Simulation summary

crystal; space group; functional; elastic constant (C44) [GPa]; elastic constant (C55) [GPa]; elastic constant (C66) [GPa]; elastic constant (C14) [GPa]; elastic constant (C15) [GPa]; elastic constant (C16) [GPa]
LiC₅H₃O₄N₂·H₂O; P1, no. 1; r2SCAN+rVV10; 19.6; 19.2; 30.1; -0.4; -2.3; 29.5